{"compound": "Hf1 Nb2 O9 Pb3", "space_group": "Cmmm", "system": "+2.4% biaxial strain in the (001) plane, other dimensions held", "method": "r2SCAN meta-GGA", "remark": "doubtful", "E_strain [meV/atom]": 19.70}
{"compound": "C1 N1 Ti1 V1", "space_group": "R3m", "system": "+2% uniaxial strain along [1-100], other dimensions held", "method": "GFN1-xTB (tight binding)", "E_strain [meV/atom]": 4.748, "σ (uniaxial, tension positive) [GPa]": 7.565}
{"compound": "rhombohedral KNbO3", "space_group": "R3m", "system": "-1% uniaxial strain along [0001]", "method": "DFT-LDA", "E_strain [meV/atom]": 0.865, "σ (uniaxial, tension positive) [GPa]": -2.240}
{"compound": "α-AuO2F6", "system": "+1.5% biaxial strain in the (001) plane", "method": "r²SCAN+D3(BJ)", "E_strain [meV/atom]": 0.020, "average in-plane stress (tensile positive) [GPa]": 0.526}